| Compound | System | Method | Remark | Electronic reaction energy [eV] | Reaction free energy with each gas at 1 bar (200 °C) [eV] | Reaction free energy with each gas at 1 bar (300 °C) [eV] | Reaction free energy with each gas at 1 bar (400 °C) [eV] |
|---|---|---|---|---|---|---|---|
| reaction Ru(C6H6)(tmm)(g) + 8 O3(g) → Ru(s) + C6H6(g) + 4 CO2(g) + 3 H2(g) + 8 O2(g) | tmm: trimethylenemethane | r2SCAN+rVV10//rev-vdW-DF2 | this method missed its lab check, putting depositions too far uphill | -31.37 | -36.25 | -37.19 | -38.12 |
| reaction MoO2(acac)2(g) + CH3CH2OH(g) → Mo(s) + 5 CH2CHOH(g) + 2 CO(g) | acac: acetylacetonate | r2SCAN+rVV10//rev-vdW-DF2 | this method missed its lab check, putting depositions too far uphill | 8.91 | 4.61 | 3.79 | 2.98 |
| reaction Rh(C2H4)2(acac)(g) + 3/2 N2H4(g) → Rh(s) + 2 C2H4(g) + 3 HCN(g) + 2 CO(g) + 5 H2(g) | acac: acetylacetonate | RPBE//rev-vdW-DF2 | this method missed its lab check, putting depositions too far uphill | 5.60 | -2.41 | -3.76 | -5.12 |
| the reaction Ir(acac)(CO)2(g) + 3 (CH3)2NNH2(g) → Ir(s) + 3 CH3NCH2(g) + 3 HCN(g) + 4 CO(g) + 13/2 H2(g) | acac: acetylacetonate | r2SCAN+rVV10//rev-vdW-DF2 | this method missed its lab check, putting depositions too far uphill | 11.25 | 0.63 | -1.16 | -2.97 |